DFT results

The Fe(Ga)–V(Ga) center in wurtzite GaN in P6_3mc, No. 186 (net spin 6 μB at charge -2 and 5 μB at charge -3, in a metastable form at charge -3) was studied in r2SCAN (remark: the spin is unsure; a lower electronic state was found; such values missed their lab check), where its energy released on relaxing charge state -2 from the equilibrium geometry of charge state -3 to its own equals 0.34 eV, its S (q = -2, from the q = -3 geometry) equals 7.6, its effective vibrational energy ħΩ of the charge -2 state along the -2/-3 configuration coordinate equals 33 meV, its energy released on relaxing charge state -3 from the equilibrium geometry of charge state -2 to its own equals 0.50 eV, its S (q = -3, from the q = -2 geometry) equals 11 and its effective vibrational energy ħΩ of the charge -3 state along the -2/-3 configuration coordinate equals 40 meV.
The Se(Si)–Te(Si) center in Si-I (net spin 1 μB at charge +1 and 0 μB at charge 0) was studied in HSE06 (remark: depends on the cell's size; such values missed their lab check), where its energy released on relaxing charge state +1 from the equilibrium geometry of charge state 0 to its own equals 0.01 eV, its S (q = +1, from the q = 0 geometry) equals 0.88, its effective vibrational energy ħΩ of the charge +1 state along the +1/0 configuration coordinate equals 16 meV, its energy released on relaxing charge state 0 from the equilibrium geometry of charge state +1 to its own equals 0.01 eV, its S (q = 0, from the q = +1 geometry) equals 0.85 and its effective vibrational energy ħΩ of the charge 0 state along the +1/0 configuration coordinate equals 16 meV.
Within DD-r2SCAN, a pair made of vanadium on the silicon site and a silicon monovacancy in 4H-SiC (on the hexagonal site of Si and the quasi-cubic site of Si, net spin 1 μB at charge -2 and 0 μB at charge -3) (remark: the spin is unsure; may be a broken-symmetry spin state; such values missed their lab check) is found to have an energy released on relaxing charge state -2 from the equilibrium geometry of charge state -3 to its own of 0.37 eV, a S (q = -2, from the q = -3 geometry) of 6.4, an effective vibrational energy ħΩ of the charge -2 state along the -2/-3 configuration coordinate of 49 meV, an energy released on relaxing charge state -3 from the equilibrium geometry of charge state -2 to its own of 0.38 eV, a S (q = -3, from the q = -2 geometry) of 6.9 and an effective vibrational energy ħΩ of the charge -3 state along the -2/-3 configuration coordinate of 48 meV.
Within HSE06, the Sc(Hf)–Cu(i) center in m-HfO2 (net spin 1 μB at charge -1 and 0 μB at charge -2) (remark: one charge is never the lowest (negative U); such values missed their lab check) is found to have an energy released on relaxing charge state -1 from the equilibrium geometry of charge state -2 to its own of 0.99 eV, a S (q = -1, from the q = -2 geometry) of 27, an effective vibrational energy ħΩ of the charge -1 state along the -1/-2 configuration coordinate of 30 meV, an energy released on relaxing charge state -2 from the equilibrium geometry of charge state -1 to its own of 0.93 eV, a S (q = -2, from the q = -1 geometry) of 24 and an effective vibrational energy ħΩ of the charge -2 state along the -1/-2 configuration coordinate of 31 meV.
Within r2SCAN, the F(O)–Sn(Si) center in α-quartz SiO2 (net spin 1 μB at charge 0 and 0 μB at charge -1, in a metastable form at charge 0) (remark: it has rearranged away from the named sites; such values missed their lab check) is found to have an energy released on relaxing charge state 0 from the equilibrium geometry of charge state -1 to its own of 1.32 eV and an energy released on relaxing charge state -1 from the equilibrium geometry of charge state 0 to its own of 1.50 eV.
Within HSE06, the point defect V(As) in cubic BAs (net spin 0 μB at charge +1 and 1 μB at charge 0) (remark: the same atoms are lower as another defect; such values missed their lab check) is found to have an energy released on relaxing charge state +1 from the equilibrium geometry of charge state 0 to its own of 0.07 eV, a S (q = +1, from the q = 0 geometry) of 2.4, an effective vibrational energy ħΩ of the charge +1 state along the +1/0 configuration coordinate of 28 meV, an energy released on relaxing charge state 0 from the equilibrium geometry of charge state +1 to its own of 0.06 eV, a S (q = 0, from the q = +1 geometry) of 2.3 and an effective vibrational energy ħΩ of the charge 0 state along the +1/0 configuration coordinate of 28 meV.
Within HISS, Pb on Zr's site in monoclinic ZrO2 in P21/c (net spin 0 μB at charge 0 and 1 μB at charge -1) (remark: one charge is never the lowest (negative U); such values missed their lab check) is found to have an energy released on relaxing charge state 0 from the equilibrium geometry of charge state -1 to its own of 1.27 eV, a S (q = 0, from the q = -1 geometry) of 21, an effective vibrational energy ħΩ of the charge 0 state along the 0/-1 configuration coordinate of 56 meV, an energy released on relaxing charge state -1 from the equilibrium geometry of charge state 0 to its own of 1.29 eV, a S (q = -1, from the q = 0 geometry) of 23 and an effective vibrational energy ħΩ of the charge -1 state along the 0/-1 configuration coordinate of 51 meV.
Within r2SCAN, the C(N)–H(i) center in beta-Si3N4 (on the N site with 3 Si neighbours at a mean 1.74 Å, net spin 1 μB at charge -1 and 0 μB at charge -2, in a metastable form at charge -2) (remark: one charge is never the lowest (negative U); the pair isn't bound at some charges; such values missed their lab check) is found to have an energy released on relaxing charge state -1 from the equilibrium geometry of charge state -2 to its own of 1.89 eV, a S (q = -1, from the q = -2 geometry) of 40, an effective vibrational energy ħΩ of the charge -1 state along the -1/-2 configuration coordinate of 44 meV, an effective vibrational energy ħΩ of the charge -2 state along the -1/-2 configuration coordinate of 51 meV and a full width at half maximum of the emission band at 0 K for hole capture at charge -2 of 0.78 eV.
The point defect Tc(Ti) in rutile TiO2 (net spin 2 μB at charge -1 and 3 μB at charge -2) was studied in HSE06 (remark: depends on the cell's size; from an extrapolated curve; such values missed their lab check), where its energy released on relaxing charge state -2 from the equilibrium geometry of charge state -1 to its own equals 0.75 eV and its S (q = -2, from the q = -1 geometry) equals 20.
The Sn(C)–V(C) center in cubic C in Fd-3m, No. 227 (net spin 1 μB at charge +1 and 2 μB at charge 0) was studied in DD-r2SCAN (remark: such values missed their lab check), where its energy released on relaxing charge state +1 from the equilibrium geometry of charge state 0 to its own equals 0.05 eV, its S (q = +1, from the q = 0 geometry) equals 0.41, its effective vibrational energy ħΩ of the charge +1 state along the +1/0 configuration coordinate equals 117 meV, its energy released on relaxing charge state 0 from the equilibrium geometry of charge state +1 to its own equals 0.05 eV, its S (q = 0, from the q = +1 geometry) equals 0.41 and its effective vibrational energy ħΩ of the charge 0 state along the +1/0 configuration coordinate equals 119 meV.
The point defect V(Y) in bixbyite Y2O3 (on the Y site with 6 O neighbours at a mean 2.28 Å, net spin 1 μB at charge 0 and 0 μB at charge -1) was studied in r2SCAN (remark: one charge is never the lowest (negative U); such values missed their lab check), where its energy released on relaxing charge state 0 from the equilibrium geometry of charge state -1 to its own equals 1.00 eV, its S (q = 0, from the q = -1 geometry) equals 25, its effective vibrational energy ħΩ of the charge 0 state along the 0/-1 configuration coordinate equals 34 meV, its energy released on relaxing charge state -1 from the equilibrium geometry of charge state 0 to its own equals 1.45 eV, its S (q = -1, from the q = 0 geometry) equals 37 and its effective vibrational energy ħΩ of the charge -1 state along the 0/-1 configuration coordinate equals 35 meV.
Within HSE06, the point defect Au(Si) in zinc-blende SiGe (an ordered alloy, net spin 0 μB at charge -1 and 1 μB at charge -2) (remark: the spin is unsure; the same atoms are lower as another defect; such values missed their lab check) is found to have an energy released on relaxing charge state -1 from the equilibrium geometry of charge state -2 to its own of 0.10 eV, a S (q = -1, from the q = -2 geometry) of 7.0, an effective vibrational energy ħΩ of the charge -1 state along the -1/-2 configuration coordinate of 15 meV, an energy released on relaxing charge state -2 from the equilibrium geometry of charge state -1 to its own of 0.10 eV, a S (q = -2, from the q = -1 geometry) of 7.0 and an effective vibrational energy ħΩ of the charge -2 state along the -1/-2 configuration coordinate of 14 meV.